orthorhombic KSiF5 (space group Imm2)
functional: r2SCAN+SOC
spin-splitting energy ΔE (VB): 0.00 meV
conduction-band spin splitting: 0.00 meV

CoSeI (space group Pmmn)
functional: r2SCAN+rVV10
EFG tensor eigenvalue V_zz for I: -38.5 ×10²¹ V/m²
(V_xx − V_yy)/V_zz at the I site: 0.06
absolute value of the nuclear quadrupole coupling constant of iodine: 640 MHz
maximum iodine nuclear quadrupole resonance (NQR) frequency: 192 MHz

monoclinic Rb6O2Se (space group C2/m)
functional: r2SCAN+rVV10 shifted to the HSE06 gap
refractive index along the b axis at 589 nm: 1.89
n (λ = 589 nm, E at 41° to a): 1.93
refractive index at 589 nm at 10° to the c axis: 2.02

orthorhombic Ti11Ir4Ga9 (space group Cmmm)
functional: r²SCAN
average volume of titanium atoms by Bader partitioning: 11.1 Å3
average volume of iridium atoms by Bader partitioning: 21.9 Å3
average volume of gallium atoms by Bader partitioning: 18.9 Å3